Simulation summary

Q: What does ωB97M-V//r2SCAN+rVV10 give for H$_{2}$O$_{2}$ on mono-F-terminated Si(100)-(2×1), both dimer atoms carrying one F each (coverage 0.85 per nm², reacted: split into 2 × OH (on Si), 1 O-O bond opened) (remark: not checked against measurements; other products may be lower)?
A: The energy of reactive adsorption from the gas phase, negative for exothermic adsorption is -6.11 eV.

Task: estimate the HSE06-D3//r2SCAN+rVV10 result for atomic O adsorbed on α-cristobalite SiO2(101) with 2.4 OSiMe3 and 2.4 OH per nm² (coverage 0.61 per nm², reacted: CH3O (with CH3 from the surface, on Si)) (remark: not checked against measurements; one of several forms of this termination; other products may be lower).
Answer: energy of reactive adsorption from the gas phase, negative for exothermic adsorption -5.51 eV

Task: estimate the ωB97M-V//r2SCAN+rVV10 result for SiCl$_{4}$ on fluorinated α-Al$_{2}$O$_{3}$(1-102), terminal F density 8.2 nm⁻², bridging F density 8.2 nm⁻² (coverage 0.82 per nm², reacted: split into SiCl3 (on F) and Cl (on Al), 1 Si-Cl bond opened) (remark: not checked against measurements; the surface is metastable, as it has a lower form; other products may be lower).
Answer: energy of reactive adsorption from the gas phase, negative for exothermic adsorption -1.97 eV

Task: estimate the rev-vdW-DF2//r2SCAN+rVV10 result for Zr(NMe2)4 adsorbed on hydroxylated monoclinic HfO2(-111), with 2.3 terminal OH, 2.3 bridging OH and 2.3 H2O per nm² (coverage 0.76 per nm², reacted: ZrC8H26N4 (with H2 from the surface, on O)) (remark: not checked against measurements; other products may be lower).
Answer: energy of reactive adsorption from the gas phase, negative for exothermic adsorption -1.78 eV

Task: estimate the ωB97M-V//r2SCAN+rVV10 result for adsorbed SiH$_{2}$Cl$_{2}$ on the clean p(2×2)-reconstructed Si$_{0.5}$Ge$_{0.5}$(100) surface with buckled dimers (coverage 0.82 per nm², reacted: split into SiH2Cl (on Ge) and Cl (on Si), 1 Si-Cl bond opened) (remark: the same calculation in r2SCAN+rVV10 missed its lab check; one random arrangement of the alloy; other products may be lower).
Answer: energy of reactive adsorption from the gas phase, negative for exothermic adsorption -2.20 eV

Q: What does rev-vdW-DF2 give for RuCp2 adsorbed on bare Ru(0001) (coverage 0.99 per nm², reacted: split into RuC10H9 (on Ru) and H (on Ru), 2 Ru-C and 1 C-H bonds opened) (remark: the same calculation in r2SCAN+rVV10 missed its lab check; other products may be lower)?
A: The energy of reactive adsorption from the gas phase, negative for exothermic adsorption is -2.28 eV.

Task: estimate the RPBE-D3//r2SCAN+rVV10 result for MoF$_{6}$ on an amorphous InGaZnO$_{4}$ film surface with [OH] = 6.9 nm⁻² (coverage 0.86 per nm², reacted: MoOF6 (with O from the surface, on In and Zn)) (remark: not checked against measurements; one small patch, and a learned potential made the glass; the surface is metastable, as it has a lower form; other products may be lower).
Answer: energy of reactive adsorption from the gas phase, negative for exothermic adsorption -1.56 eV

Q: What does RPBE-D3//r2SCAN+rVV10 give for NEt3 adsorbed on hydroxylated anatase TiO2(001), with 4.7 terminal OH per nm² (coverage 0.78 per nm², reacted: C6H16N (with H from the surface, unbound)) (remark: not checked against measurements; the real surface's reconstruction is left out; other products may be lower)?
A: The energy of reactive adsorption from the gas phase, negative for exothermic adsorption is -1.46 eV.

Task: estimate the rev-vdW-DF2 result for EtSH adsorbed on bare Co(0001) (coverage 1.19 per nm², reacted: split into C2H5S (on Co) and H (on Co), 1 S-H bond opened) (remark: the same calculation in r2SCAN+rVV10 missed its lab check; other products may be lower).
Answer: energy of reactive adsorption from the gas phase, negative for exothermic adsorption -2.33 eV

Q: What does RPBE-D3//r2SCAN+rVV10 give for trisilylamine adsorbed on bare Ge(100), with buckled dimers (p(2×2)) (coverage 0.78 per nm², reacted: split into Si3NH8 (on Ge) and H (on Ge), 1 Si-H bond opened) (remark: the same calculation in r2SCAN+rVV10 missed its lab check; other products may be lower)?
A: The energy of reactive adsorption from the gas phase, negative for exothermic adsorption is -1.41 eV.

Task: estimate the r2SCAN+rVV10 result for F2 adsorbed on Ir(111), with a quarter layer of O in fcc hollows (2×2) (coverage 0.98 per nm², reacted: split into 2 × F (on Ir), 1 F-F bond opened) (remark: not checked against measurements).
Answer: energy of reactive adsorption from the gas phase, negative for exothermic adsorption -5.51 eV

Q: What does rev-vdW-DF2 give for Hf(MeCp)2Me(OMe) adsorbed on bare β-Mo2N(001) (coverage 0.69 per nm², reacted: split into HfC13H17O (on Mo) and CH3 (on Mo), 1 Hf-C bond opened) (remark: the same calculation in r2SCAN+rVV10 missed its lab check; the surface is metastable, as it has a lower form; other products may be lower)?
A: The energy of reactive adsorption from the gas phase, negative for exothermic adsorption is -2.30 eV.